At the r2SCAN+rVV10 level, Ti_6 on clean rutile TiO2(110) (remark: depends on the slab's thickness; this method missed its lab check; reactions weren't searched for, so a lower one may exist) shows a relative energy of the surface-bond-cleaving geometry versus the lowest-lying intact geometry of -2.44 eV.
According to r2SCAN+rVV10, a 5-atom Nb cluster on bare CoSi2(111), ending in a Si-Co-Si trilayer (remark: this method missed its lab check; reactions weren't searched for, so a lower one may exist) has a relative energy of the surface-bond-cleaving geometry versus the lowest-lying intact geometry of -0.29 eV.
At the PBEsol level, 3-atom Fe nucleus on a Ti(0001) substrate (remark: the slab's magnetism may be an artefact; the same calculation in r2SCAN+rVV10 missed its lab check; reactions weren't searched for, so a lower one may exist) shows a relative energy of the surface-bond-cleaving geometry versus the lowest-lying intact geometry of -0.57 eV.
At the r2SCAN+rVV10 level, a 3-atom Nb cluster on CH3-terminated Si(111), with one CH3 per top-layer Si atom (remark: this method missed its lab check; reactions weren't searched for, so a lower one may exist) shows a relative energy of the surface-bond-cleaving geometry versus the lowest-lying intact geometry of -5.80 eV.
At the r2SCAN+rVV10 level, a 2-atom Ir cluster on bare monoclinic ZrO2(-111) (remark: this method missed its lab check; reactions weren't searched for, so a lower one may exist) shows a relative energy of the surface-bond-cleaving geometry versus the lowest-lying intact geometry of -0.18 eV.